Task: estimate the HSE06 ΔSCF on r2SCAN+rVV10 geometries result for an N atom (in C8H24N4Ta; bonded to 2 C and Ta; one of 3 alike) of the adsorbed product of the step O-H* + Ta(NMe2)5 → O-Ta(NMe2)4* + HNMe2 on hydroxylated (-111) face of monoclinic-phase HfO2 bearing 2.3 terminal and 2.3 bridging OH groups per square nanometer (surface coverage 0.76 nm⁻²) (remark: not checked against measurements; the product may have lower forms).
Answer: N 1s binding energy shift with respect to N bonded to 2 C and Ta in gaseous pentakis(dimethylamido)tantalum, average of 5 such atoms 0.09 eV